## the reaction Ru(acac)2(CO)2* → Ru(acac)2(CO)* + CO* on Ru(10-11), acac: acetylacetonate
harmonic transition-state theory on r2SCAN+rVV10//rev-vdW-DF2 results
remark: the same calculation in rev-vdW-DF2 missed its lab check on barriers
lg(k_fwd/s⁻¹) at 200 °C: 11.1
lg(k_fwd/s⁻¹) at 300 °C: 11.5
lg(k_fwd/s⁻¹) at 400 °C: 11.8
base-10 logarithm of the per-site reverse rate constant in s⁻¹ at 300 °C and unit coverages: 3.1
log10 γ at 300 °C, γ = reaction probability per gas-surface collision: 0.0

## amorphous In-Ga-Zn oxide (In:Ga:Zn = 4:1:1), In atom (with a share of the trapped electrons; neighbours O at 2.10, 2.16, 2.21 and 2.27 Å; nearest metal Ga at 2.73 Å; 1.8 Å from the defect) at an O vacancy (charge 0; the missing O was bonded to 2 In and 1 Ga; nearest metals Ga at 1.6 Å, In at 1.8 Å, In at 2.5 Å, In at 3.3 Å and In at 3.5 Å)
DFT-r2SCAN results
remark: a learned potential made the glass
ns(defect) − ns(no defect) within the same atom's sphere: 0.10

## cubic boron monoarsenide, (H_{i}–Si_{B}) defect complex, charge 0, C3v symmetry
DFT-r2SCAN results
bond length r(H–Si) at the defect centre (64-site cell, one-point Brillouin-zone sampling): 1.522 angstrom
net μ_spin: 0 Bohr magnetons

## ordered Mg0.125Zn0.875Se (#216), As_{Zn}, an ordered alloy, on the 4b site with 4 Se neighbours at a mean 2.47 Å
r2SCAN with HSE06 band edges results
minimum stable charge state: -1 e